binary-encounter-Bethe (BEB) theory on G0W0 levels//ωB97X-D3(BJ) gives gaseous RuMe(CO) (name: carbonyl(methyl)ruthenium) (remark: not checked against measurements) a Maxwellian-averaged ionization rate coefficient at an electron temperature of 2 eV of 9.6e-16 m³/s, a Maxwellian-averaged ionization rate coefficient at an electron temperature of 3 eV of 5.5e-15 m³/s, a Maxwellian-averaged ionization rate coefficient at an electron temperature of 5 eV of 2.7e-14 m³/s and a Maxwellian-averaged ionization rate coefficient at an electron temperature of 10 eV of 1.2e-13 m³/s.

binary-encounter-Bethe (BEB) theory on G0W0 levels//ωB97X-D3(BJ) predicts that gaseous NbMe3 (name: trimethylniobium) (remark: not checked against measurements) has a Maxwellian-averaged ionization rate coefficient at an electron temperature of 2 eV of 1.2e-15 m³/s, a Maxwellian-averaged ionization rate coefficient at an electron temperature of 3 eV of 6.6e-15 m³/s, a Maxwellian-averaged ionization rate coefficient at an electron temperature of 5 eV of 3.3e-14 m³/s and a Maxwellian-averaged ionization rate coefficient at an electron temperature of 10 eV of 1.4e-13 m³/s.

binary-encounter-Bethe (BEB) theory on G0W0 levels//ωB97X-D3(BJ) gives gaseous GaEt (name: ethylgallium) (remark: not checked against measurements) a Maxwellian-averaged ionization rate coefficient at an electron temperature of 2 eV of 7e-16 m³/s, a Maxwellian-averaged ionization rate coefficient at an electron temperature of 3 eV of 3.8e-15 m³/s, a Maxwellian-averaged ionization rate coefficient at an electron temperature of 5 eV of 1.9e-14 m³/s and a Maxwellian-averaged ionization rate coefficient at an electron temperature of 10 eV of 8.1e-14 m³/s.

binary-encounter-Bethe (BEB) theory on G0W0 levels//ωB97X-D3(BJ) gives gaseous MoOF (name: fluorooxomolybdenum) (remark: not checked against measurements) a Maxwellian-averaged ionization rate coefficient at an electron temperature of 2 eV of 2.4e-16 m³/s, a Maxwellian-averaged ionization rate coefficient at an electron temperature of 3 eV of 1.7e-15 m³/s, a Maxwellian-averaged ionization rate coefficient at an electron temperature of 5 eV of 1e-14 m³/s and a Maxwellian-averaged ionization rate coefficient at an electron temperature of 10 eV of 5.2e-14 m³/s.

binary-encounter-Bethe (BEB) theory on G0W0 levels//ωB97X-D3(BJ) gives gaseous P(vinyl) (name: vinylphosphorus) (remark: not checked against measurements) a Maxwellian-averaged ionization rate coefficient at an electron temperature of 2 eV of 3.5e-16 m³/s, a Maxwellian-averaged ionization rate coefficient at an electron temperature of 3 eV of 2.6e-15 m³/s, a Maxwellian-averaged ionization rate coefficient at an electron temperature of 5 eV of 1.5e-14 m³/s and a Maxwellian-averaged ionization rate coefficient at an electron temperature of 10 eV of 7.2e-14 m³/s.

binary-encounter-Bethe (BEB) theory on G0W0 levels//ωB97X-D3(BJ) gives gaseous Mo(NtBu)2 (name: bis(tert-butylimido)molybdenum) (remark: not checked against measurements; a ground state's spin is unsure) a Maxwellian-averaged ionization rate coefficient at an electron temperature of 2 eV of 1.7e-15 m³/s, a Maxwellian-averaged ionization rate coefficient at an electron temperature of 3 eV of 1e-14 m³/s, a Maxwellian-averaged ionization rate coefficient at an electron temperature of 5 eV of 5.7e-14 m³/s and a Maxwellian-averaged ionization rate coefficient at an electron temperature of 10 eV of 2.6e-13 m³/s.

binary-encounter-Bethe (BEB) theory on G0W0 levels//ωB97X-D3(BJ) predicts that gaseous W(NtBu)(NMe2) (name: (tert-butylimido)(dimethylamido)tungsten) (remark: not checked against measurements; a ground state's spin is unsure) has a Maxwellian-averaged ionization rate coefficient at an electron temperature of 2 eV of 1.7e-15 m³/s, a Maxwellian-averaged ionization rate coefficient at an electron temperature of 3 eV of 1e-14 m³/s, a Maxwellian-averaged ionization rate coefficient at an electron temperature of 5 eV of 5.2e-14 m³/s and a Maxwellian-averaged ionization rate coefficient at an electron temperature of 10 eV of 2.3e-13 m³/s.

binary-encounter-Bethe (BEB) theory on G0W0 levels//ωB97X-D3(BJ) gives gaseous S(OEt)2 (name: diethoxosulfur) (remark: not checked against measurements) a Maxwellian-averaged ionization rate coefficient at an electron temperature of 2 eV of 4.6e-16 m³/s, a Maxwellian-averaged ionization rate coefficient at an electron temperature of 3 eV of 3.5e-15 m³/s, a Maxwellian-averaged ionization rate coefficient at an electron temperature of 5 eV of 2.3e-14 m³/s and a Maxwellian-averaged ionization rate coefficient at an electron temperature of 10 eV of 1.2e-13 m³/s.